DFT results

DFT (PBEsol) predicts that nickel copper zinc silicide (Ni2CuZn2Si) (P4/mmm, No. 123) has a total magnetic moment per atom of 0.00 Bohr magnetons per atom. r²SCAN+rVV10 predicts that potassium calcium bromide (K2CaBr4) (Pbam, No. 55) has a total magnetic moment per atom of 0.00 Bohr magnetons per atom. r²SCAN+rVV10 gives gold niobium sulfide (AuNb7S16) (P2/c, No. 13) a ΔHf of -1.02 eV/atom. r²SCAN+rVV10 predicts that KCu9 intermetallic (P-31m, No. 162) has a ΔHf of 0.15 eV/atom.